Simulation summary

compound & symmetry & case & functional & result \\
\hline
HgCd3BeTe5 & P1 & - & PBEsol & hole mass (harmonic mean over directions) 0.186 m_e; highest zone-centre vibration of the computed cell 423.5 cm⁻¹; energy of mixing from BeCd4Te5 and BeHg4Te5 in the I-4 structure 1.312 meV/atom \\
GaIr3Ti2 & P4/mmm & - & r2SCAN & energy of formation -0.8 eV per atom \\
Zn4MgSeTe4 & R3m & - & AM05 & calculated smallest direct gap 0.786 eV \\
Sn2SiS2Se4 & P3m1 & - & PET-OMAD-S+D3(BJ) (machine-learned potential) & shear modulus (Hill average) 23.97 GPa; Young's modulus (Hill average) 61.19 GPa; elastic constant C11 119.6 GPa; elastic constant C12 42.56 GPa; elastic constant C13 25.33 GPa; elastic constant C33 43.49 GPa \\
BaSrPI & R3m & - & PET-OMat-S (machine-learned potential) & volume 38 Å³ per atom \\
TlV2 & I4/mmm & - & r2SCAN & energy of formation 0.2 eV per atom \\
Mg3Cd3Se5Te & P3m1 & -1.6% uniaxial strain along [0001] & HSE06 & mean transverse strain 0.487 % \\
AgAuPtY & I-4m2 & - & MS-PBEl & density of states within about 0.2 eV of the Fermi level 0.379 states/eV per atom; mean Fermi velocity 5.673 10⁵ m/s \\
BiSnNb6 & Pm-3 & - & PBEsol & energy of formation -0.1 eV per atom \\
Mg2Zn4S5Se & P3m1 & - & LDA & calculated band gap 1.5 eV \\
YRhTe & F-43m & - & PBEsol & energy of formation -1.1 eV per atom \\
Cs2HgF5 & P4/mmm & - & PET-MAD-S 1.6 (machine-learned potential) & lowest optical phonon at the zone centre (negative if imaginary) 42.46 cm⁻¹ \\
HgCdS2 & P-4m2 & - & Stillinger-Weber (force field) & energy of mixing from CdS and HgS in the F-43m structure 0.052 meV/atom \\
InAlO3 & R-3 & - & WC & hole mass (harmonic mean over directions) 2.052 m_e \\
Ag3SF & R3 & - & AK13 & hole mass (harmonic mean over directions) 1.334 m_e \\
AlHgTeBr & P3m1 & - & DD-r2SCANH & calculated smallest direct gap 3.511 eV \\